Calculated properties

1. Sn5Ge4Si (R3m): GGA-PBE (remark: doubtful) density of states within about 0.2 eV of the Fermi level 0.075 states/eV per atom
2. SnAlCu3Ag3 (Pm), +2.4% biaxial strain in the (001) plane: PBE+D3(BJ) density of states within about 0.2 eV of the Fermi level 0.278 states/eV per atom
3. D0a Ni3Mo: LDA density of states within about 0.2 eV of the Fermi level 0.792 states/eV per atom
4. MgGePBi (R3m): GGA-PBE (remark: doubtful) density of states within about 0.2 eV of the Fermi level 0.367 states/eV per atom